crystal	space group	system	theory	result	lab value
Sc2Pd2HgAu	Amm2	-	r2SCAN	softest optical mode frequency at q = 0 (negative if unstable) 38.33 cm^-1	-
CdLi2I4	P-42m	-	r2SCAN	softest optical mode frequency at q = 0 (negative if unstable) 39.83 cm^-1; relative permittivity εr (electronic contribution, averaged over directions) 3.461; orientationally averaged refractive index in the long-wavelength limit 1.860; birefringence (ne − no) 0.004	-
In3PtLa	I4mm	-1% biaxial strain in the (001) plane	r2SCAN	softest optical mode frequency at q = 0 (negative if unstable) 34.20 cm^-1	-
AlGaNP	P1	+1.5% uniaxial strain along [100]	PET-MAD-S 1.6 (machine-learned potential)	softest optical mode frequency at q = 0 (negative if unstable) 116.4 cm^-1	-
AlNiCuHf	P6_3mc	-	PBEsol	softest optical mode frequency at q = 0 (negative if unstable) 101.5 cm^-1; ab-plane electron-phonon resistivity at 300 K 27.52 μΩ cm; phonon-induced electrical resistivity in the c direction at 300 K 56.88 μΩ cm; EPC constant λ 0.349; 300 K electron mean free path 5.064 nm	-
AlPtW6	Pm-3	-	HSE12s	softest optical mode frequency at q = 0 (negative if unstable) 110.9 cm^-1	-
Zr2As	I4/mmm	+2% uniaxial strain along [001], other dimensions held	PBEsol	softest optical mode frequency at q = 0 (negative if unstable) 95.02 cm^-1	-
gallium (Ga)	Cmcm	-	LDA	softest optical mode frequency at q = 0 (negative if unstable) 43.50 cm^-1	-
MoNb7	I4/mmm	-	PET-MAD-S 1.6 (machine-learned potential)	softest optical mode frequency at q = 0 (negative if unstable) 99.43 cm^-1	-
CdPb2S3	Immm	-0.8% biaxial strain in the (001) plane	PBEsol	softest optical mode frequency at q = 0 (negative if unstable) 14.90 cm^-1	-
Ni4CaO8	R-3m	-1% uniaxial strain along [0001]	r2SCAN	softest optical mode frequency at q = 0 (negative if unstable) 147.3 cm^-1	-
PbSiN2	I-42d	on the lattice of CaSiN2	PBEsol	softest optical mode frequency at q = 0 (negative if unstable) -233.9 cm^-1	-
V5Si	Cmmm	-	PBEsol	softest optical mode frequency at q = 0 (negative if unstable) 136.7 cm^-1	-
silver aluminum sulfide (AgAlS2)	P3m1	+1.5% biaxial strain in the (0001) plane	r2SCAN	softest optical mode frequency at q = 0 (negative if unstable) 34.32 cm^-1; relative permittivity εr (electronic contribution, averaged over directions) 6.742; orientationally averaged refractive index in the long-wavelength limit 2.596; birefringence (ne − no) 0.165	unstrained AgAlS2 (chalcopyrite, I-42d): refractive index = 2.3
Zr3HfC4	Cm	on the lattice of HfZr3B4	PBEsol	softest optical mode frequency at q = 0 (negative if unstable) 125.2 cm^-1	-
Ga4BP5	R3m	-	PET-OMAD-S (machine-learned potential)	softest optical mode frequency at q = 0 (negative if unstable) 57.68 cm^-1	-